Simulation summary

r2SCAN-D4/SMD//B3LYP-D4 with no outer waters run on aqueous conversion of [MoO3F(H2O)]⁻ (distorted trigonal bipyramidal, singlet) to [MoO3F]⁻ (tetrahedral, singlet), water in the balanced reaction taken as liquid (remark: not checked against measurements) finished: standard Gibbs free energy change at 25 °C = -12.5 kJ/mol
LC-ωPBE-D3(BJ)/SMD//B3LYP-D4 with no outer waters run on aqueous conversion of [Co(NO3)(H2O)5]²⁺ (octahedral, singlet, ligand bound by 1 O) to [Co(NO3)(H2O)5]²⁺ (pentagonal bipyramidal, quintet, ligand bound by 2 O), ligand, in any protonation state: nitrate (remark: not checked against measurements) finished: standard Gibbs free energy change at 25 °C = 45.4 kJ/mol
ωB97M-V/SMD//B3LYP-D4 with 12 explicit outer waters and a learned potential's vibrations run on aqueous conversion of [In(C6H5O)(H2O)5]²⁺ (octahedral, singlet, ligand bound by 1 phenolic O) to [In(C6H5O)(H2O)6]²⁺ (pentagonal bipyramidal, singlet, ligand bound by 1 phenolic O), balanced by liquid water; ligand, in any protonation state: phenolate (remark: not checked against measurements; unsure by about 10 kJ/mol) finished: standard Gibbs free energy change at 25 °C = 38.0 kJ/mol
ωB97M-V/SMD//B3LYP-D4 with no outer waters run on aqueous conversion of [Ni(C2H3O2)(OH)(H2O)4] (octahedral, triplet, ligand bound by 1 carboxyl O) to [Ni(C2H3O2)(OH)(H2O)3] (octahedral, triplet, ligand bound by 2 carboxyl O), balanced by liquid water; ligand, in any protonation state: acetate (remark: not checked against measurements) finished: standard Gibbs free energy change at 25 °C = -3.2 kJ/mol
r2SCAN-D4/SMD//B3LYP-D4 with no outer waters run on aqueous conversion of [Fe(C2H6NO)(H2O)4]²⁺ (octahedral, sextet, ligand bound by 1 alcohol O and 1 amine N) to [Fe(C2H7NO)(OH)(H2O)3]²⁺ (octahedral, sextet, ligand bound by 1 alcohol OH and 1 amine N, protonated at coordinated alcohol O), balanced by liquid water; ligand, in any protonation state: ethanolamine (remark: not checked against measurements) finished: standard Gibbs free energy change at 25 °C = 6.7 kJ/mol
LC-ωPBE-D3(BJ)/SMD//B3LYP-D4 with no outer waters run on the aqueous conversion of [TaO(OH)4(H2O)]⁻ (distorted octahedral, singlet) to [TaO(OH)4]⁻ (trigonal bipyramidal, singlet), balanced by liquid water (remark: not checked against measurements) finished: standard Gibbs free energy change at 25 °C = -3.8 kJ/mol
r2SCAN-D4/SMD//B3LYP-D4 with no outer waters run on aqueous conversion of [Hg(C2H3N3)(H2O)5]²⁺ (octahedral, singlet, ligand bound by 1 ring N, protonated at ring N) to [Hg(C2H3N3)(H2O)3]²⁺ (tetrahedral, singlet, ligand bound by 1 ring N, protonated at ring N), balanced by liquid water; ligand, in any protonation state: 1,2,4-triazole (remark: not checked against measurements) finished: standard Gibbs free energy change at 25 °C = 4.9 kJ/mol
LC-ωPBE-D3(BJ)/SMD//B3LYP-D4 with no outer waters run on aqueous conversion of [CoF3(OH)(H2O)2]⁻ (octahedral, singlet) to [CoF3(OH)]⁻ (tetrahedral, quintet), water in the balanced reaction taken as liquid (remark: not checked against measurements; a species may have a lower form) finished: standard Gibbs free energy change at 25 °C = -45.8 kJ/mol
ωB97M-V/SMD//B3LYP-D4 with no outer waters run on aqueous conversion of [Sn(NH2OH)(H2O)5]²⁺ (distorted pentagonal pyramidal, singlet, ligand bound by 1 O on N, protonated at amine N) to [Sn(NH2OH)(H2O)3]²⁺ (seesaw, singlet, ligand bound by 1 O on N, protonated at amine N), balanced by liquid water; ligand, in any protonation state: hydroxylamine (remark: not checked against measurements) finished: standard Gibbs free energy change at 25 °C = -7.0 kJ/mol
ωB97M-V/SMD//B3LYP-D4 with 12 explicit outer waters and a learned potential's vibrations run on the aqueous conversion of [Cu(C4H3O6)(H2O)3]⁻ (square pyramidal, doublet, ligand bound by 1 alcohol O and 1 carboxyl O, protonated at alcohol O) to [Cu(C4H3O6)(H2O)3]⁻ (trigonal bipyramidal, doublet, ligand bound by 1 alcohol O and 1 carboxyl O, protonated at alcohol O), ligand, in any protonation state: L-tartrate (remark: not checked against measurements; unsure by about 10 kJ/mol) finished: standard Gibbs free energy change at 25 °C = 7.0 kJ/mol
PBE0-D3(BJ)/SMD//B3LYP-D4 with no outer waters run on the aqueous conversion of [Cr(C3H2O4)(H2O)4]⁺ (octahedral, quartet, ligand bound by 2 carboxyl O) to [Cr(C3H3O4)(OH)(H2O)4]⁺ (octahedral, quartet, ligand bound by 1 carboxyl O, protonated at carboxyl O), balanced by liquid water; ligand, in any protonation state: malonate (remark: not checked against measurements) finished: standard Gibbs free energy change at 25 °C = 34.3 kJ/mol
ωB97M-V/SMD//B3LYP-D4 with no outer waters run on the aqueous conversion of [La(H3SiO4)(H2O)7]²⁺ (square antiprismatic, singlet, ligand bound by 1 O, protonated at O ×3) to [La(H3SiO4)(H2O)8]²⁺ (capped square antiprismatic, singlet, ligand bound by 1 O, protonated at O ×3), balanced by liquid water; ligand, in any protonation state: silicate (remark: not checked against measurements) finished: standard Gibbs free energy change at 25 °C = 11.7 kJ/mol
ωB97M-V/SMD//B3LYP-D4 with no outer waters run on the aqueous conversion of [WO3(H2SiO4)]²⁻ (distorted trigonal bipyramidal, singlet, ligand bound by 2 O, protonated at O ×2) to [WO3(H3SiO4)(OH)]²⁻ (trigonal bipyramidal, singlet, ligand bound by 1 O, protonated at O ×3), balanced by liquid water; ligand, in any protonation state: silicate (remark: not checked against measurements) finished: standard Gibbs free energy change at 25 °C = 3.5 kJ/mol
LC-ωPBE-D3(BJ)/SMD//B3LYP-D4 with no outer waters run on aqueous conversion of [Zn(NH2OH)(H2O)5]²⁺ (octahedral, singlet, ligand bound by 1 amine N, protonated at O on N) to [Zn(NH2OH)(H2O)4]²⁺ (trigonal bipyramidal, singlet, ligand bound by 1 amine N, protonated at O on N), balanced by liquid water; ligand, in any protonation state: hydroxylamine (remark: not checked against measurements; a structure keeps a stray imaginary mode) finished: standard Gibbs free energy change at 25 °C = 2.2 kJ/mol
ωB97M-V/SMD//B3LYP-D4 with no outer waters run on aqueous conversion of [RuO2F(OH)2]⁻ (trigonal bipyramidal, singlet) to [RuO2F(OH)2]⁻ (trigonal bipyramidal, triplet) (remark: not checked against measurements; a closed shell was kept, though an open one is lower) finished: standard Gibbs free energy change at 25 °C = -1.2 kJ/mol
ωB97M-V/SMD//B3LYP-D4 with no outer waters run on aqueous conversion of [Co(C2H8N2)(H2O)4]³⁺ (octahedral, singlet, ligand bound by 2 amine N) to [Co(C2H8N2)(H2O)5]³⁺ (octahedral, quintet, ligand bound by 1 amine N), balanced by liquid water; ligand, in any protonation state: ethylenediamine (remark: not checked against measurements) finished: standard Gibbs free energy change at 25 °C = 48.8 kJ/mol
PBE0-D3(BJ)/SMD//B3LYP-D4 with no outer waters run on aqueous conversion of [Zn(OH)2(H2O)3] (distorted trigonal bipyramidal, singlet) to [Zn(OH)2(H2O)] (T-shaped, singlet), water in the balanced reaction taken as liquid (remark: not checked against measurements) finished: standard Gibbs free energy change at 25 °C = 0.3 kJ/mol
PBE0-D3(BJ)/SMD//B3LYP-D4 with no outer waters run on the aqueous conversion of [Zn(C4H4NO2)(H2O)5]⁺ (octahedral, singlet, ligand bound by 1 amide N) to [Zn(C4H4NO2)(H2O)4]⁺ (trigonal bipyramidal, singlet, ligand bound by 1 amide N), balanced by liquid water; ligand, in any protonation state: succinimidate (remark: not checked against measurements) finished: standard Gibbs free energy change at 25 °C = 2.4 kJ/mol
LC-ωPBE-D3(BJ)/SMD//B3LYP-D4 with no outer waters run on aqueous conversion of [Cu(OH)(H2O)5]⁺ (octahedral, doublet) to [Cu(OH)(H2O)3]⁺ (square planar, doublet), water in the balanced reaction taken as liquid (remark: not checked against measurements) finished: standard Gibbs free energy change at 25 °C = 2.7 kJ/mol
ωB97M-V/SMD//B3LYP-D4 with no outer waters run on aqueous conversion of [TaOF3(OH)(H2O)]⁻ (distorted octahedral, singlet) to [TaF3(OH)3]⁻ (octahedral, singlet), water in the balanced reaction taken as liquid (remark: not checked against measurements) finished: standard Gibbs free energy change at 25 °C = -3.8 kJ/mol
r2SCAN-D4/SMD//B3LYP-D4 with no outer waters run on aqueous conversion of [Zn(C3H4N2)(OH)(H2O)3]⁺ (trigonal bipyramidal, singlet, ligand bound by 1 ring N, protonated at ring N) to [Zn(C3H4N2)(OH)(H2O)2]⁺ (tetrahedral, singlet, ligand bound by 1 ring N, protonated at ring N), balanced by liquid water; ligand, in any protonation state: imidazole (remark: not checked against measurements) finished: standard Gibbs free energy change at 25 °C = -0.2 kJ/mol
PBE0-D3(BJ)/SMD//B3LYP-D4 with no outer waters run on aqueous conversion of [Cu(C7H5O2)(H2O)5]⁺ (octahedral, doublet, ligand bound by 1 carboxyl O) to [Cu(C7H5O2)(H2O)3]⁺ (square pyramidal, doublet, ligand bound by 2 carboxyl O), balanced by liquid water; ligand, in any protonation state: benzoate (remark: not checked against measurements) finished: standard Gibbs free energy change at 25 °C = 3.2 kJ/mol
PBE0-D3(BJ)/SMD//B3LYP-D4 with no outer waters run on aqueous conversion of [Y(HPO4)(H2O)8]⁺ (capped square antiprismatic, singlet, ligand bound by 1 phosphoryl O, protonated at phosphoryl O) to [Y(HPO4)(H2O)6]⁺ (capped trigonal prismatic, singlet, ligand bound by 1 phosphoryl O, protonated at phosphoryl O), balanced by liquid water; ligand, in any protonation state: phosphate (remark: not checked against measurements) finished: standard Gibbs free energy change at 25 °C = -17.0 kJ/mol
r2SCAN-D4/SMD//B3LYP-D4 with no outer waters run on the aqueous conversion of [NbO(C4H4O6)(OH)2]⁻ (distorted octahedral, singlet, ligand bound by 1 alcohol OH and 2 carboxyl O, protonated at alcohol O and coordinated alcohol O) to [NbO(C4H3O6)(OH)(H2O)]⁻ (octahedral, singlet, ligand bound by 1 alcohol O and 2 carboxyl O, protonated at alcohol O), balanced by liquid water; ligand, in any protonation state: L-tartrate (remark: not checked against measurements) finished: standard Gibbs free energy change at 25 °C = 7.1 kJ/mol
ωB97M-V/SMD//B3LYP-D4 with 12 explicit outer waters and a learned potential's vibrations run on aqueous conversion of [In(C7H5O2)(H2O)5]²⁺ (pentagonal bipyramidal, singlet, ligand bound by 2 carboxyl O) to [In(C7H5O2)(H2O)5]²⁺ (octahedral, singlet, ligand bound by 1 carboxyl O), ligand, in any protonation state: benzoate (remark: not checked against measurements; unsure by about 10 kJ/mol) finished: standard Gibbs free energy change at 25 °C = 13.0 kJ/mol
PBE0-D3(BJ)/SMD//B3LYP-D4 with no outer waters run on aqueous conversion of [TaOF3(OH)(H2O)]⁻ (distorted octahedral, singlet) to [TaOF3(OH)]⁻ (square pyramidal, singlet), water in the balanced reaction taken as liquid (remark: not checked against measurements) finished: standard Gibbs free energy change at 25 °C = 7.3 kJ/mol
ωB97M-V/SMD//B3LYP-D4 with no outer waters run on aqueous conversion of [B(C6H5O2)(OH)2] (trigonal planar, singlet, ligand bound by 1 phenolic O, protonated at phenolic O) to [B(C6H4O2)(OH)] (trigonal planar, singlet, ligand bound by 2 phenolic O), balanced by liquid water; ligand, in any protonation state: catecholate (remark: not checked against measurements) finished: standard Gibbs free energy change at 25 °C = -3.3 kJ/mol
ωB97M-V/SMD//B3LYP-D4 with no outer waters run on aqueous conversion of [Y(C2H3O2)(H2O)6]²⁺ (dodecahedral, singlet, ligand bound by 2 carboxyl O) to [Y(C2H3O2)(H2O)8]²⁺ (tricapped trigonal prismatic, singlet, ligand bound by 1 carboxyl O), balanced by liquid water; ligand, in any protonation state: acetate (remark: not checked against measurements) finished: standard Gibbs free energy change at 25 °C = 18.6 kJ/mol
r2SCAN-D4/SMD//B3LYP-D4 with no outer waters run on aqueous conversion of [Bi(C3H4N2)(H2O)7]³⁺ (dodecahedral, singlet, ligand bound by 1 ring N, protonated at ring N) to [Bi(C3H4N2)(H2O)8]³⁺ (capped square antiprismatic, singlet, ligand bound by 1 ring N, protonated at ring N), balanced by liquid water; ligand, in any protonation state: pyrazole (remark: not checked against measurements) finished: standard Gibbs free energy change at 25 °C = 9.4 kJ/mol
ωB97M-V/SMD//B3LYP-D4 with no outer waters run on aqueous conversion of [CoCl(OH)(H2O)3] (trigonal bipyramidal, quartet) to [CoCl(OH)(H2O)4] (octahedral, quartet), water in the balanced reaction taken as liquid (remark: not checked against measurements) finished: standard Gibbs free energy change at 25 °C = 5.6 kJ/mol
LC-ωPBE-D3(BJ)/SMD//B3LYP-D4 with no outer waters run on aqueous conversion of [Zn(C4H4O6)(OH)(H2O)3]⁻ (distorted trigonal bipyramidal, singlet, ligand bound by 1 carboxyl O, protonated at alcohol O ×2) to [Zn(C4H4O6)(OH)(H2O)2]⁻ (trigonal bipyramidal, singlet, ligand bound by 1 alcohol OH and 1 carboxyl O, protonated at alcohol O and coordinated alcohol O), balanced by liquid water; ligand, in any protonation state: L-tartrate (remark: not checked against measurements) finished: standard Gibbs free energy change at 25 °C = -14.3 kJ/mol
ωB97M-V/SMD//B3LYP-D4 with 12 explicit outer waters and a learned potential's vibrations run on aqueous conversion of [WO(C6H4O2)(C6H5O2)(OH)] (octahedral, singlet, ligand bound by 3 phenolic O and 1 phenolic OH, protonated at coordinated phenolic O) to [WO(C6H4O2)(C6H5O2)(OH)(H2O)] (octahedral, singlet, ligand bound by 3 phenolic O, protonated at phenolic O), balanced by liquid water; ligand, in any protonation state: catecholate (remark: not checked against measurements; unsure by about 10 kJ/mol) finished: standard Gibbs free energy change at 25 °C = 2.0 kJ/mol